Computed values

When Tl3SrInTe3 [Fmm2, no. 42] is calculated with r²SCAN+rVV10, the volumetric mass density is 7.56 g/cc, the energy above the convex hull of competing phases is 21 meV/atom and the cohesion energy is 3.13 eV atom⁻¹.

When K3Ba3Bi2Sb [Imm2] is calculated with DFT-r2SCAN, the volumetric mass density is 4.09 g/cc and the cohesion energy is 2.67 eV atom⁻¹.

When Th$_2$Au$_2$Sn [Cmmm, #65] is calculated with DFT-r2SCAN, the volumetric mass density is 13.01 g/cc, the energy above the convex hull of competing phases is -9 meV/atom, the cohesion energy is 5.14 eV atom⁻¹ and the DOS(E$_F$) is 0.53 per eV per atom.

When CsAuBrCl$_2$ [I4/mmm, #139] is calculated with DFT-r2SCAN, the volumetric mass density is 4.94 g/cc, the energy above the convex hull of competing phases is 13 meV/atom and the cohesion energy is 2.79 eV atom⁻¹.

When Li2CoCrO4 [R-3m] is calculated with r²SCAN+U, the volumetric mass density is 4.66 g/cc and the energy above the convex hull of competing phases is 38 meV/atom.

When SnS [P6$_3$mc, #186] is calculated with DFT-r2SCAN, the volumetric mass density is 3.65 g/cc and the energy above the convex hull of competing phases is 121 meV/atom. In experiments on SnS (herzenbergite, Pnma), the density is 5.22 g/cm³.

When AgMnSnS4 [Imma, no. 74] is calculated with DFT-r2SCAN, the volumetric mass density is 4.63 g/cc, the energy above the convex hull of competing phases is -2 meV/atom and the cohesion energy is 3.61 eV atom⁻¹.

When LaPtSb [F$\bar{4}$3m, #216] is calculated with r²SCAN+rVV10, the volumetric mass density is 9.59 g/cc and the cohesion energy is 5.65 eV atom⁻¹.

When BaSc$_2$O$_4$ [Cmcm, #63] is calculated with DFT-r2SCAN, the volumetric mass density is 5.12 g/cc, the energy above the convex hull of competing phases is 88 meV/atom and the cohesion energy is 6.58 eV atom⁻¹.

When Na$_3$MnAgBi$_2$ [C2, #5] is calculated with r²SCAN+rVV10, the volumetric mass density is 5.90 g/cc, the energy above the convex hull of competing phases is 122 meV/atom and the cohesion energy is 2.38 eV atom⁻¹.

When Sr2MgMnO5 [Amm2] is calculated with r²SCAN+U, the volumetric mass density is 4.44 g/cc.

We ran r²SCAN+rVV10 on Mn$_4$CrS$_5$ [I$\bar{4}$, #82] and found that its volumetric mass density is 3.48 g/cc, its energy above the convex hull of competing phases is 83 meV/atom and its cohesion energy is 4.28 eV atom⁻¹.

We ran DFT-r2SCAN on SrHgF3 [P-3m1] and found that its volumetric mass density is 6.38 g/cc, its energy above the convex hull of competing phases is 39 meV/atom and its cohesion energy is 4.03 eV atom⁻¹.

When Cs2HfTe3 [Imma] (no spin) is calculated with DFT-PBE, the volumetric mass density is 5.31 g/cc, the cohesion energy is 3.53 eV atom⁻¹ and the DOS(E$_F$) is 0.07 per eV per atom.

When WBeB [P4/nmm, #129] is calculated with DFT-PBE, the volumetric mass density is 11.82 g/cc, the energy above the convex hull of competing phases is 10 meV/atom, the cohesion energy is 6.43 eV atom⁻¹ and the DOS(E$_F$) is 0.27 per eV per atom.

We ran DFT-r2SCAN on TaC [P6$_3$/mmc, #194] and found that its volumetric mass density is 14.44 g/cc, its energy above the convex hull of competing phases is 18 meV/atom, its cohesion energy is 8.45 eV atom⁻¹ and its DOS(E$_F$) is 0.33 per eV per atom. Experiment gives TaC (B1, Fm-3m) a cohesive energy of 1635 kJ/mol. Experiment gives TaC (face-centred cubic, Fm-3m) a density of 14.3 g/cm³.